Simulation summary

rev-vdW-DF2 gives a layer of atomically adsorbed H on the (010) facet of ScSi terminated by scandium and silicon (indexed with c < a < b) (A = 1.16 nm²) (remark: the surface itself rearranges; the program warned about an electronic state) a work function at an adsorbate density of 23.2 nm⁻² of 4.78 eV and an average Bader charge per adsorbate at a coverage of 23.2 nm⁻² of -0.62 e.
RPBE on rescaled r²SCAN geometries gives a substrate-free layer, 0.88 nm thick, parallel to the (111) plane of Rh (metallic rhodium) (space group Fm$\bar{3}$m) (4-atomic-layer-thick film) (remark: this method missed its lab check on elements' work functions) a work function Φ of 4.94 eV.
r2SCAN meta-GGA predicts that a freestanding nanowire (growth direction [2$\bar{1}$$\bar{1}$0], diameter 0.48 nm) of TaSi$_{2}$ (tantalum disilicide) (space group P6$_{2}$22) (6 atoms/cell, cell formula Ta$_{2}$Si$_{4}$) (remark: this method missed its lab check on elements' work functions; partly reconstructed from the ideal cut; counted from a Fermi level inside its gap) has a work function Φ of 4.34 eV.
r2SCAN meta-GGA gives a freestanding nanowire (growth direction [110], diameter 1.52 nm) of RhAl (rhodium aluminide) (space group Pm$\bar{3}$m) (58 atoms/cell, cell formula Al$_{29}$Rh$_{29}$) (remark: this method missed its lab check on elements' work functions; magnetic here, unlike the bulk, perhaps spuriously) a work function Φ of 4.18 eV.
r²SCAN+rVV10 gives one Ca atom on free-standing graphene with a divacancy (where it lands, in a periodic sheet of 70 atoms) a work function of the atom-bearing side of 2.98 eV.
rev-vdW-DF2 predicts that adsorbed layer of Cl atoms on Si/Ti-terminated Ti$_{5}$Si$_{3}$(0001) (A = 1.44 nm²) has a work function at an adsorbate density of 8.3 nm⁻² of 6.00 eV and an average Bader charge per adsorbate at a coverage of 8.3 nm⁻² of -0.57 e.
RPBE on rescaled r²SCAN geometries predicts that a freestanding nanowire (growth direction [100], diameter 0.55 nm) of AlPt (space group P2$_{1}$3) (8 atoms/cell, cell formula Al$_{4}$Pt$_{4}$) (remark: this method missed its lab check on elements' work functions; partly reconstructed from the ideal cut) has a work function Φ of 4.33 eV.
r2SCAN meta-GGA predicts that a substrate-free layer, 0.59 nm thick, parallel to the (101) plane of MoSi$_{2}$ (moly disilicide) (space group I4/mmm) (6-atomic-layer slab, Si-terminated on both sides, unrelaxed spacing of 0.99 Å to the subsurface Mo layer) (remark: this method missed its lab check on elements' work functions) has a work function Φ of 5.01 eV.
r²SCAN+rVV10 gives the clean (111) facet of Ir (supercell area of 1.02 nm²) a Φ of 5.63 eV.
rev-vdW-DF2 gives surface-bound CO on the (110) facet of molybdenum (A = 1.12 nm²) a work function at an adsorbate density of 7.1 nm⁻² of 6.35 eV, an average Bader charge per adsorbate at a coverage of 7.1 nm⁻² of -0.63 e, a work function at an adsorbate density of 8.9 nm⁻² of 6.42 eV, an average Bader charge per adsorbate at a coverage of 8.9 nm⁻² of -0.49 e, a work function at an adsorbate density of 10.7 nm⁻² of 6.63 eV and an average Bader charge per adsorbate at a coverage of 10.7 nm⁻² of -0.40 e.
rev-vdW-DF2 gives OH/RuAl(100) adlayer system with Al termination (A = 1.07 nm²) a work function at an adsorbate density of 0.9 nm⁻² of 3.35 eV, an average Bader charge per adsorbate at a coverage of 0.9 nm⁻² of -0.94 e, a work function at an adsorbate density of 3.7 nm⁻² of 3.40 eV, an average Bader charge per adsorbate at a coverage of 3.7 nm⁻² of -0.91 e, a work function at an adsorbate density of 5.6 nm⁻² of 3.46 eV and an average Bader charge per adsorbate at a coverage of 5.6 nm⁻² of -0.91 e.
r²SCAN+rVV10 gives copper (100) surface, bare before adsorption, with 1.0 × 10¹⁴ H atoms/cm² adsorbed (cell area 1.01 nm²) (remark: this method missed its lab check on level shifts) a Φ of 4.59 eV and a modification-induced work function change, ΔΦ of 0.00 eV.